Calculated properties

scandium iridium boride (Sc2Ir5B4) (Fmmm, #69), neutral iridium monovacancy (site 2 of 3), 33 atoms per supercell | PBEsol | DOS within ~0.4 eV of EF 0.386 states/eV per atom
Ti2Ir2Co2ZnGa (P-4m2, #115), hafnium substituting for titanium (site 2 of 2), 1 in every 8 substituted | r²SCAN | DOS within ~0.4 eV of EF 0.351 states/eV per atom | DOS spin polarization near EF 47.10 % | cell spin magnetic moment 4.639 Bohr magnetons | highest spin magnetic moment among all atomic sites 1.131 Bohr magnetons
Ti-Co-Al compound TiCoAl (I4mm, #107), zirconium substituting for titanium, 1 in every 9 substituted | r²SCAN | DOS within ~0.4 eV of EF 0.891 states/eV per atom
A15 Ta3Au, palladium substituting for tantalum, 1 in every 24 substituted | r²SCAN | DOS within ~0.4 eV of EF 0.932 states/eV per atom
potassium gold bromide (K2AuBr4) (P4/mmm, #123), neutral potassium monovacancy, 28 atoms per supercell | HSE06 | DOS within ~0.4 eV of EF 0.293 states/eV per atom
PdNiGe (P4/nmm), Bi substituting for Pd, 1 in 8 | optB88-vdW | DOS within ~0.4 eV of EF 0.406 states/eV per atom
ScTeSe (Cmcm), P substituting for Te, 12.5% P | LDA | DOS within ~0.4 eV of EF 0.257 states/eV per atom
Mg-Pd-Al-Ga compound Mg2Pd10Al3Ga (Amm2, #38) | SG4 | DOS within ~0.4 eV of EF 0.351 states/eV per atom | MgPd5Al2–MgPd5Ga2 mixing energy (I4/mmm endmembers as reference) -0.619 meV atom⁻¹
TaSi3C4 (Amm2, #38), scandium substituting for tantalum, 1 in every 4 substituted | GFN1-xTB (tight binding) | DOS within ~0.4 eV of EF 0.342 states/eV per atom
Ir-Fe-Sn compound Ir9FeSn8 (Cm, #8), pair in the far arrangement | r²SCAN | DOS within ~0.4 eV of EF 0.440 states/eV per atom | DOS spin polarization near EF -7.71 % | cell spin magnetic moment 8.155 Bohr magnetons | highest spin magnetic moment among all atomic sites 3.514 Bohr magnetons | E(pair) − E(isolated defects) 0.028 eV
titanium cobalt arsenide (TiCoAs) (Pnma, #62) | HSE06 | DOS within ~0.4 eV of EF 0.252 states/eV per atom
Cr5MnSi2 (P-4m2) | HSE06 | DOS within ~0.4 eV of EF 0.484 states/eV per atom
Mg4Pd3Au (R-3m), neutral Pd-on-Au antisite, 32-atom cell | HSE06 | DOS within ~0.4 eV of EF 0.297 states/eV per atom
Mg11InY16Ga4 (I4/mmm) | LDA | DOS within ~0.4 eV of EF 0.875 states/eV per atom
Ti-Nb-Ru-Al compound Ti2NbRu6Al3 (C2/m, #12), neutral antisite titanium on the ruthenium sublattice (next to 4 Al, 1 Nb and 3 Ti), 24 atoms per supercell | HSE12s | DOS within ~0.4 eV of EF 0.374 states/eV per atom
Ti4Si3Ge (P2/m, #10) | rMS-RPBEl | DOS within ~0.4 eV of EF 0.546 states/eV per atom
rhodium nickel selenide (RhNi3Se8) (P-3m1, #164) | r2SCAN+D3(BJ) | DOS within ~0.4 eV of EF 0.359 states/eV per atom
V-Ru-Ga compound V5RuGa2 (P-4m2, #115), niobium substituting for vanadium (site 1 of 2), 1 in every 20 substituted | PBEsol | DOS within ~0.4 eV of EF 1.022 states/eV per atom
Ba-Rh-Al compound BaRhAl6 (P4/mmm, #123) | r2SCAN+SOC | DOS within ~0.4 eV of EF 0.362 states/eV per atom
Nb-Co-Ni-Al compound NbCo3Ni3Al (Amm2, #38), tin substituting for aluminum, 1 in every 4 substituted | mBEEF | DOS within ~0.4 eV of EF 0.633 states/eV per atom | DOS spin polarization near EF -33.10 % | cell spin magnetic moment 15.29 Bohr magnetons | highest spin magnetic moment among all atomic sites 1.413 Bohr magnetons
aluminum boride (AlB2) (P6/mmm, #191), gold substituting for aluminum, 4.17% Au doping | r²SCAN | DOS within ~0.4 eV of EF 0.130 states/eV per atom
La-Ag-Zn compound LaAgZn2 (Pnma, #62) | SOGGA | DOS within ~0.4 eV of EF 0.704 states/eV per atom
Nb-Pd-Cu compound NbPdCu4 (F-43m, #216), neutral palladium monovacancy, 24 atoms per supercell | r²SCAN | DOS within ~0.4 eV of EF 0.564 states/eV per atom
chromium carbide (Cr23C6) (Fm-3m, #225), sulfur substituting for carbon, 1 in every 6 substituted | HISS | DOS within ~0.4 eV of EF 0.448 states/eV per atom
Y-Sc-Rh-Ni compound YScRhNi (F-43m, #216), neutral antisite scandium on the rhodium sublattice, 32 atoms per supercell | r2SCAN+SOC | DOS within ~0.4 eV of EF 0.657 states/eV per atom
V6AuSi (Pm-3), neutral V-on-Si antisite, 32-atom cell | r²SCAN | DOS within ~0.4 eV of EF 1.048 states/eV per atom | DOS spin polarization near EF -0.23 % | cell spin magnetic moment 9.412 Bohr magnetons | highest spin magnetic moment among all atomic sites 0.616 Bohr magnetons
Ga5N2As3 (C2, #5), neutral interstitial gallium, 30 atoms per supercell | PBEsol | DOS within ~0.4 eV of EF 0.109 states/eV per atom
Ti3Nb3Ir2 (R32) | PBEsol | DOS within ~0.4 eV of EF 0.837 states/eV per atom
Sr-In compound Sr5In3 (Fmmm, #69), tin substituting for indium (site 1 of 3), 1 in every 12 substituted | r2SCAN+rVV10 | DOS within ~0.4 eV of EF 0.928 states/eV per atom
Zr5Sb3Se (P6_3/mcm, #193), phosphorus substituting for selenium, 1 in every 4 substituted | r2SCAN+rVV10+SOC | DOS within ~0.4 eV of EF 0.556 states/eV per atom
Sc-Au-Al compound ScAuAl (P-62c, #190), zinc substituting for gold (next to 6 Al and 3 Sc), 1 in every 12 substituted | HSE06 | DOS within ~0.4 eV of EF 0.306 states/eV per atom
Ca-La-Sn compound Ca2La3Sn3 (P6_3/mcm, #193), neutral calcium monovacancy, 32 atoms per supercell | PBEsol | DOS within ~0.4 eV of EF 0.540 states/eV per atom